A surface Pd atom (bonded to H and 9 Pd, and to Si of the adsorbate; 0.1 Å above the adsorbate-free surface's top heavy atom; one of 2 alike) beside the adsorbed product of the step SiH4 → SiH3* + H* on pristine palladium (111) substrate (surface coverage 0.95 nm⁻²) was studied in r2SCAN on r2SCAN+rVV10 geometries (remark: the product may have lower forms), where its Pd Bader charge (ground state) equals -0.15 e and its Bader charge of Pd with the core hole (hole charge included) equals 0.09 e.